r2SCAN+D3(BJ)-ATM run on CdHgSeTe (space group #115), tellurium-site iodine (next to 4 Hg), 1/8 substitution finished: calculated gap between the highest occupied and lowest unoccupied levels = 0.000 eV
DFT-LDA run on CdHgZn₆Se₈ (space group #111), neutral native cadmium interstitial, calculated in a cell of 32 atoms finished: calculated gap between the highest occupied and lowest unoccupied levels = 0.000 eV
MS0 run on LiNbO3-type ZnPbO3 (space group R3c) finished: calculated gap between the highest occupied and lowest unoccupied levels = 0.025 eV
HSE06 hybrid DFT run on SrSi2-type barium silicide, silicon-site beryllium, dopant: Be, 12.5% finished: calculated gap between the highest occupied and lowest unoccupied levels = 0.000 eV
DFT (PBEsol) run on Zn₂Cr₃GaSe₈ (space group #166), neutral native gallium interstitial, calculated in a cell of 28 atoms (remark: not the ground state; doubtful: the moment doesn't fit the electron count, so bands are partly filled on this k-mesh) finished: calculated gap between the highest occupied and lowest unoccupied levels = 0.000 eV
r2SCAN+SOC run on Ga₅AlPSb₅ (space group #1), neutral antisite aluminum on the antimony sublattice (site 3 of 5), calculated in a cell of 24 atoms finished: calculated gap between the highest occupied and lowest unoccupied levels = 0.000 eV
HSE06 hybrid DFT run on In₄NPAs₂ (space group #25), indium-site aluminum (next to 1 N), 1/16 substitution finished: calculated gap between the highest occupied and lowest unoccupied levels = 0.000 eV
HSE06 hybrid DFT run on In₅AlN₅As (space group #156), aluminum-site silicon, 1/4 substitution finished: calculated gap between the highest occupied and lowest unoccupied levels = 0.000 eV
HSE06 hybrid DFT run on Sn₅Ge₅Si₆ (space group #8) finished: calculated gap between the highest occupied and lowest unoccupied levels = 0.100 eV
DFT (PBEsol) run on CsKCdPb (space group #40), lead-site gallium, 1/8 substitution finished: calculated gap between the highest occupied and lowest unoccupied levels = 0.115 eV
optB88-vdW run on 1T-titanium disulphide (space group #164), titanium-site iron, 1/9 substitution (remark: doubtful: the moment doesn't fit the electron count, so bands are partly filled on this k-mesh) finished: calculated gap between the highest occupied and lowest unoccupied levels = 0.000 eV
DD-r2SCANH run on Fr₄ClBr₃ (space group #221), bromine-site selenium, 1/12 substitution finished: calculated gap between the highest occupied and lowest unoccupied levels = 3.829 eV, net spin magnetic moment per cell = 1 Bohr magnetons, largest local spin magnetic moment μ_spin = 0.518 Bohr magnetons
RS-DDH run on vacancy-ordered double perovskite rubidium hexachlorozirconate (space group #225), neutral native chlorine interstitial, calculated in a cell of 36 atoms finished: calculated gap between the highest occupied and lowest unoccupied levels = 2.960 eV, net spin magnetic moment per cell = 1 Bohr magnetons, largest local spin magnetic moment μ_spin = 0.466 Bohr magnetons
DFT-LDA run on L12 Pd3Sn (space group Pm-3m), Sb substituting for Pd, 1 in 24 finished: calculated gap between the highest occupied and lowest unoccupied levels = 0.000 eV
HSE06 hybrid DFT run on SrAl₂Ge₂O₈ (space group #147), oxygen-site nitrogen (2-fold site), 1/24 substitution finished: calculated gap between the highest occupied and lowest unoccupied levels = 2.173 eV, net spin magnetic moment per cell = 1 Bohr magnetons, largest local spin magnetic moment μ_spin = 0.593 Bohr magnetons
GAM run on CdSb₂ (space group #98), antimony-site lead, 1/16 substitution finished: calculated gap between the highest occupied and lowest unoccupied levels = 0.000 eV
HSE06 hybrid DFT run on stannite-type Cu₂CdGeTe₄, cadmium-site calcium, 1/4 substitution finished: calculated gap between the highest occupied and lowest unoccupied levels = 0.815 eV
rVV10 run on In8Te3Se4S (space group P3m1) finished: calculated gap between the highest occupied and lowest unoccupied levels = 0.027 eV
r2SCAN0 run on Fr₂NaTlF₆ (space group #225), fluorine-site oxygen, dopant: O, 4.17% finished: calculated gap between the highest occupied and lowest unoccupied levels = 5.178 eV, net spin magnetic moment per cell = 1 Bohr magnetons, largest local spin magnetic moment μ_spin = 0.786 Bohr magnetons
HSE06 hybrid DFT run on SrPtO3 (space group Cmcm), neutral O vacancy (4-fold site), 30-atom cell finished: calculated gap between the highest occupied and lowest unoccupied levels = 0.159 eV
HSE06+D3(BJ) run on Sb₆Se₄Te₅ (space group #2) finished: calculated gap between the highest occupied and lowest unoccupied levels = 0.151 eV
HSE06 hybrid DFT run on Sc₆Cu₂O (space group #14), copper-site cobalt, 1/8 substitution finished: calculated gap between the highest occupied and lowest unoccupied levels = 0.000 eV
vdW-DF run on palladinite (palladous oxide), neutral palladium vacancy defect, calculated in a cell of 32 atoms finished: calculated gap between the highest occupied and lowest unoccupied levels = 0.000 eV
DFT (PBEsol) run on Hg13Bi2Se9Te6 (space group Cm), middle pair finished: calculated gap between the highest occupied and lowest unoccupied levels = 0.000 eV